DFT results

compound; space group; case; method; result
Nb3In; Pm-3n; biaxial ε_∥ = -1%, (001) plane; HSE06; "electronic DOS in a window of about ±0.2 eV centered on the Fermi energy 0.971 states/eV per atom; strain energy E_s 2.653 meV/atom; mean biaxial stress (tension positive) -1.610 GPa"
Cd6S5Se; R3m; at 2 GPa; BLYP+D3(BJ); electron effective mass 0.12 m₀
Au2InBi; P4/mmm; -2.25% axial strain along [100] at fixed cross-section; PBEsol; "electronic DOS in a window of about ±0.2 eV centered on the Fermi energy 0.408 states/eV per atom; mean carrier speed at the Fermi energy 10.38 10⁵ m/s; applied uniaxial stress (σ > 0 for tension) -2.207 GPa"
Sc2HfIn; P4/mmm; -; WC; "electronic DOS in a window of about ±0.2 eV centered on the Fermi energy 0.969 states/eV per atom; mean carrier speed at the Fermi energy 3.138 10⁵ m/s; G_H 44.61 GPa; Young's modulus (Voigt–Reuss–Hill average) 113.0 GPa; stiffness matrix element C11 142.5 GPa; stiffness matrix element C12 28.88 GPa"